DFT results

HSE06 predicts that Ag2 Cd1 S4 Sn1 [#6] has a calculated band gap of 0.42 eV.
r²SCAN gives Ge1 Ir4 Sb3(012) [#11] a work function of 4.84 eV.
r²SCAN+U gives Ca3 O20 V17 [#166] a net magnetic moment of 0.07 μB per atom.
r²SCAN+rVV10 gives Bi31MoAs16S32 [Pm] (remark: the magnetic order is undecided) a net magnetic moment of 0.04 μB per atom.
PBEsol gives P1 Sb1 Ta4 W18 [#99] a shear modulus of 137 GPa and a Young's modulus of 350 GPa.
r²SCAN predicts that ordered In0.5Ga0.5S [#15] has a volume of 25.6 Å³ per atom.
r²SCAN predicts that Mg2B3C3 [P63/mcm] has a net magnetic moment of 0.00 μB per atom.
r²SCAN+rVV10 gives lanthanum monoxide(10-10) [#164] a surface energy of 0.99 J/m².
r²SCAN gives Ag1 Cu3 La4 O4 Se4 [#111] a formation energy of -2.21 eV per atom.
r²SCAN gives silver niobate [#14] a calculated band gap of 1.93 eV. In the lab, AgNbO3 (phase not stated) shows a band gap of 2.7 eV.
r²SCAN gives Be4 Pd1 Zn1 [#51] a net magnetic moment of 0.00 μB per atom.
PBEsol gives Pd5 Pt1 Sb2 [#55] a volume of 16.0 Å³ per atom.
r²SCAN gives Mn5FeCr6N12 [P4mm] a largest atomic moment of 3.33 μB, a magnetisation of 0.00 T, a size of the spin polarisation at Fermi level of 0.00 % and a lead of parallel spins over the best other order of -128 meV per magnetic atom.
r²SCAN predicts that Ti8C4N [R-3m] has a net magnetic moment of 0.00 μB per atom.
HSE06 predicts that J-phase Y4Si2O7N2 has a calculated band gap of 4.98 eV.
HSE06 gives Hf1 Hg1 O3 [#11] a calculated band gap of 3.87 eV.
r²SCAN predicts that B1 Cd2 In1 O5 [#55] has a formation energy of -1.83 eV per atom.
r²SCAN predicts that Ag2 Hg2 In1 O12 V3(010) [#9] has a surface energy of 0.57 J/m².
r²SCAN gives Mn5 Si16 V3(102) [#139] a surface energy of 2.03 J/m².
r²SCAN predicts that Ga1 In2 N2 Zr4(0001) [#156] (slab: large) has an adsorption energy of CO by r2SCAN of -0.41 eV.
r²SCAN+rVV10 predicts that Na1 Sb1 Se3 Sr1 [#1] has a bulk modulus of 28 GPa.
HSE06 gives La1 O6 Sr1 Ta1 Zn1 [#7] a formation energy of -2.93 eV per atom.
G0W0 with spin-orbit coupling predicts that AlAsO4 [P3121] has a calculated band gap of 8.00 eV.
r²SCAN gives gamma-germanium nitride(311) [#227] a surface energy of 2.13 J/m².